Computed values

* CaCoF₅ in No. 15, neutral fluorine vacancy (site 3 of 3), 28-atom cell: GGA-PBEsol (remark: not the ground state) theoretical energy gap between occupied and unoccupied states 0.000 eV
* Cd2Zn3S3Se2 in R3m, Al substituting for Cd (next to 4 S), 25% Al: HSE theoretical energy gap between occupied and unoccupied states 0.000 eV
* Cd3S2Se in Immm, neutral H interstitial, 30-atom cell: DFT-LDA theoretical energy gap between occupied and unoccupied states 0.000 eV
* Hf₄TiSe₁₀ in No. 164, neutral selenium vacancy (site 5 of 5), 45-atom cell: r2SCAN+D3(BJ) theoretical energy gap between occupied and unoccupied states 0.000 eV
* GaAl₅N₅P in No. 8, carbon substituting for nitrogen (site 2 of 5), 1 in 15: HSE theoretical energy gap between occupied and unoccupied states 0.000 eV
* atokite (Pd₃Sn), rhodium substituting for palladium, 1 in 24: HSE theoretical energy gap between occupied and unoccupied states 0.000 eV
* alpha-MoO3 in Pnma, Au substituting for Mo, 25% Au: HSEsol (remark: doubtful: the moment doesn't fit the electron count, so bands are partly filled on this k-mesh) theoretical energy gap between occupied and unoccupied states 0.000 eV, net spin magnetisation per cell 1.5 μB, largest on-site spin moment 0.860 μB
* K₂BaThS₄ in No. 10, niobium substituting for thorium, 1 in 4: DD-r2SCANH theoretical energy gap between occupied and unoccupied states 2.993 eV, net spin magnetisation per cell 1 μB, largest on-site spin moment 0.798 μB
* Bi₃Te₂S in No. 164, zinc substituting for bismuth (next to 3 Bi), 16.7% Zn: HSE06+D3(BJ) theoretical energy gap between occupied and unoccupied states 0.000 eV
* InGa₄Al₂As₇ in No. 160, neutral arsenic vacancy (site 2 of 7), 42-atom cell: HSE theoretical energy gap between occupied and unoccupied states 0.000 eV, net spin magnetisation per cell 1 μB, largest on-site spin moment 0.072 μB
* RaCa₂Sb₂ in No. 164, tin substituting for antimony, 1 in 12: DD-r2SCANH theoretical energy gap between occupied and unoccupied states 1.052 eV, net spin magnetisation per cell 1 μB, largest on-site spin moment 0.380 μB
* Sn₂PtS₂Se₄ in No. 156, neutral selenium vacancy (site 2 of 4), 36-atom cell: SCAN+rVV10 theoretical energy gap between occupied and unoccupied states 0.177 eV
* Y₂SSeH₂ in No. 164, neutral selenium vacancy, 24-atom cell: DD-r2SCANH theoretical energy gap between occupied and unoccupied states 1.411 eV
* Y2ZrO5 in C2/c, N substituting for O (site 3 of 3), 1 in 20: B1WC theoretical energy gap between occupied and unoccupied states 2.504 eV, net spin magnetisation per cell 1 μB, largest on-site spin moment 0.542 μB
* In₇NP₆ in No. 8, germanium substituting for indium (site 3 of 7), 1 in 21: HSE theoretical energy gap between occupied and unoccupied states 0.000 eV
* Sn8Ge2S9Se in P1, neutral Sn-on-Ge antisite (next to 5 S and 1 Se), 40-atom cell: HSE (remark: doubtful: the k-points may have missed a band edge, or a crossing of bands) theoretical energy gap between occupied and unoccupied states 0.148 eV
* triclinic bismuth orthoniobate, silicon substituting for oxygen (site 6 of 8), 1 in 16: r2SCAN+D3(BJ)-ATM theoretical energy gap between occupied and unoccupied states 0.976 eV
* Ta₆NbVC₄ in No. 156, molybdenum substituting for vanadium, 1 in 4: GGA-PBEsol theoretical energy gap between occupied and unoccupied states 0.000 eV
* Ga₈PAs₇ in No. 42, neutral gallium-on-arsenic antisite defect (site 2 of 3), 32-atom cell: optPBE-vdW theoretical energy gap between occupied and unoccupied states 0.000 eV
* YSc₃In₄N₈ in No. 160, oxygen substituting for nitrogen (site 2 of 8), 12.5% O: vdW-DF-cx theoretical energy gap between occupied and unoccupied states 0.000 eV
* Ag₂CuAsS₄ in No. 82, calcium substituting for silver (site 1 of 2), 1 in 10: DFT-LDA theoretical energy gap between occupied and unoccupied states 0.000 eV
* lithium hexatitanate in No. 12, indium substituting for titanium (site 2 of 3), 1 in 12: r2SCAN0 theoretical energy gap between occupied and unoccupied states 3.295 eV, net spin magnetisation per cell 1 μB, largest on-site spin moment 0.774 μB
* VTiTaO₆ in No. 102: r2SCANh theoretical energy gap between occupied and unoccupied states 1.715 eV, largest on-site spin moment 1.809 μB
* VOF2 in P21/c, N substituting for O, 1 in 8: r2SCAN0 theoretical energy gap between occupied and unoccupied states 4.466 eV, net spin magnetisation per cell 7 μB, largest on-site spin moment 0.838 μB
* HfZrO4 in I41md, neutral Hf vacancy, 24-atom cell: DD-r2SCANH theoretical energy gap between occupied and unoccupied states 3.223 eV, net spin magnetisation per cell 4 μB, largest on-site spin moment 0.861 μB
* FeSeS in No. 14, antimony substituting for sulfur, 1 in 8: r²SCAN theoretical energy gap between occupied and unoccupied states 0.099 eV
* AgH₂SO₅ in No. 2, neutral silver vacancy (site 2 of 2), 36-atom cell: HSE theoretical energy gap between occupied and unoccupied states 1.298 eV, net spin magnetisation per cell 1 μB, largest on-site spin moment 0.537 μB
* scheelite-type BaWO4 in I41/a, Cu substituting for W, 12.5% Cu: HSE theoretical energy gap between occupied and unoccupied states 2.334 eV, net spin magnetisation per cell 5 μB, largest on-site spin moment 0.918 μB
* Zn₃Ta₂O₈ in No. 15, palladium substituting for tantalum, 1 in 4: HSE theoretical energy gap between occupied and unoccupied states 1.736 eV, net spin magnetisation per cell 1 μB, largest on-site spin moment 0.732 μB
* KNaAl₂Si₂ in No. 99: r2SCAN+D3(BJ) theoretical energy gap between occupied and unoccupied states 0.000 eV
* Al₄B₃P₃As₄ in No. 160, neutral phosphorus vacancy (site 1 of 3), 56-atom cell: BEEF-vdW theoretical energy gap between occupied and unoccupied states 0.000 eV
* w-boron nitride in No. 186, chromium substituting for boron, 1 in 24: HSE theoretical energy gap between occupied and unoccupied states 2.156 eV, net spin magnetisation per cell 3 μB, largest on-site spin moment 2.718 μB